1. a-HfO₂ slab with 6.7 surface OH per nm², tetrakis(dimethylamido)hafnium adsorbed on a full inhibitor layer of (3-aminopropyl)triethoxysilane (bound by APTES + H* → SiC7H18NO2* + C2H6O; 1.7 per nm²), less one molecule per cell,, A = 1.19 nm² per cell: transition-state theory on HSE06-D3(BJ)//r2SCAN+rVV10 (remark: not checked against measurements; one patch of a glass that a learned potential made; the reference layer relaxed to a lower form; with estimated vibrations) Arrhenius Ea for molecular desorption at 250 °C 1.48 eV, decadic logarithm of the molecular desorption rate constant in s⁻¹ at 150 °C 4.6, decadic logarithm of the molecular desorption rate constant in s⁻¹ at 250 °C 8.0, decadic logarithm of the molecular desorption rate constant in s⁻¹ at 350 °C 10.3